How well do first-principles methods describe V3B2 (P4/mbm)?

Lattice constant c: calculated: GGA-PBE 3.017 Å; r²SCAN 3.01 Å; GGA-PBEsol 2.984 Å | measured: 3.032 Å; 3.04 Å (D5a)